DFT results

With B3LYP-D4/C-PCM with 12 explicit outer waters, we obtain for the neutral complex [Ta(C₃H₂O₄)(OH)₃(H₂O)] in water (octahedral, singlet, ligand bound by 2 carboxyl O; ligand, in any protonation state: malonate) a Ta–O(ligand carboxyl) bond distance (mean) of 2.059 Å, an average tantalum–hydroxide bond distance of 1.918 Å, a ⟨r(Ta–OH2)⟩ of 2.209 Å, a number of hydrogen bonds donated to outer-sphere water molecules of 5 and a H-bond count with outer waters (solute as acceptor) of 6.

With B3LYP-D4/C-PCM with 12 explicit outer waters, we obtain for aqueous [Ta(C2F3O2)(OH)4(H2O)] (octahedral, singlet, ligand bound by 1 carboxyl O; ligand, in any protonation state: trifluoroacetate) a Ta–O(ligand carboxyl) bond distance (mean) of 2.206 Å, an average tantalum–hydroxide bond distance of 1.922 Å, a ⟨r(Ta–OH2)⟩ of 2.283 Å, a number of hydrogen bonds donated to outer-sphere water molecules of 5 and a H-bond count with outer waters (solute as acceptor) of 6.

Calculations on aqueous [TaO(C2H4NO2)(OH)3]⁻ (octahedral, singlet, ligand bound by 1 amine N and 1 carboxyl O; ligand, in any protonation state: glycinate) with B3LYP-D4/C-PCM with 12 explicit outer waters yield a Ta–O(ligand carboxyl) bond distance (mean) of 2.199 Å, a d_av(Ta–N_amine) of 2.363 Å, a d_avg(Ta=O) of 1.811 Å, an average tantalum–hydroxide bond distance of 1.984 Å, a number of hydrogen bonds donated to outer-sphere water molecules of 3 and a H-bond count with outer waters (solute as acceptor) of 7.